According to GGA-PBEsol, Cd2Hg2ZnSe3S2 (Cm) has a formation energy of -0.44 eV per atom.
According to HSE06, a neutral vacancy on the As sublattice (V_As) in monoclinic CsH6AsC2Se2 (C2/c) (vs. pure elements, 48 atoms/cell) (remark: doubtful: it includes the strain energy of another functional's geometry) has a formation energy of 1.89 eV.